Simulation summary

Calculations on Sr2Zn3Si [Fmmm] with r²SCAN yield a bulk modulus K of 45 GPa.